When tetragonal Al₂SiAs₂Se₂ (space group P4̄2m, #111) is calculated with r2SCAN meta-GGA, the high-frequency dielectric constant ε∞ (r2SCAN) is 8.36.
We ran r2SCAN meta-GGA on tetragonal Ta₃Tc (space group P4/mmm, #123) and found that its volumetric mass density is 15.70 g cm⁻³, its energy above the convex hull of competing phases is 17 meV atom⁻¹, its cohesion energy is 7.85 eV/atom and its DOS at EF is 0.56 per eV per atom.
We ran r2SCAN+rVV10 on HfTe (space group P4/nmm) and found that its total magnetic moment per atom is 0.00 μB per atom.
When monoclinic CsInSb₄ (space group C2, #5) is calculated with r2SCAN+rVV10, the volumetric mass density is 5.06 g cm⁻³, the energy above the convex hull of competing phases is 36 meV atom⁻¹ and the cohesion energy is 2.72 eV/atom.